Task: estimate the HSE06 on r2SCAN geometries result for a Ga atom (bonded to 4 O; 2.76 Å from the defect) at an O vacancy (charge +2; the missing O was bonded to 1 In, 1 Ga and 2 Zn; nearest metals In at 2.3 Å, Zn at 2.4 Å, Zn at 2.5 Å, Ga at 2.8 Å and Zn at 3.4 Å) in amorphous InGaZnO4 of low density (5.24 g/cm³) (remark: such values missed their lab check; a learned potential made the glass).
Answer: ⁷¹Ga quadrupole coupling C_Q (eQV_zz/h) -27.9 MHz